Q: What does LDA give for zinc-blende Si0.5Ge0.5 (biaxially strained by -1% in the (001) plane)?
A: The calculated smallest direct gap is 2.230 eV.